Calculated properties

Formula	Symmetry	System	Theory	Result
Ti2InSi	P4/mmm	on the lattice of Ti2InGa	PET-OMAD-S (machine-learned potential)	arithmetic mean of the Voigt and Reuss shear moduli 38.49 GPa; VRH-averaged elastic modulus E 102.6 GPa; single-crystal elastic constant C11 191.9 GPa; single-crystal elastic constant C12 53.97 GPa; single-crystal elastic constant C13 59.80 GPa; single-crystal elastic constant C33 189.2 GPa
Fe2Pd3Ni3	Pmmm	-	EAM (force field)	arithmetic mean of the Voigt and Reuss shear moduli 48.40 GPa; VRH-averaged elastic modulus E 131.3 GPa; Poisson's ratio (Voigt–Reuss–Hill average) 0.357; aggregate compressional wave velocity VP 4.693 km/s; transverse elastic wave velocity in the polycrystal 2.215 km/s; elastic Debye temperature θD 317.5 K
Li2In2SiS6	Cc	-	r2SCAN meta-GGA	arithmetic mean of the Voigt and Reuss shear moduli 18.79 GPa; VRH-averaged elastic modulus E 46.69 GPa; Poisson's ratio (Voigt–Reuss–Hill average) 0.242; aggregate compressional wave velocity VP 4.199 km/s; transverse elastic wave velocity in the polycrystal 2.448 km/s
InGa2S3	C2/m	-	PET-OMAD-S+D3(BJ) (machine-learned potential)	arithmetic mean of the Voigt and Reuss shear moduli 21.62 GPa; VRH-averaged elastic modulus E 54.15 GPa; Poisson's ratio (Voigt–Reuss–Hill average) 0.252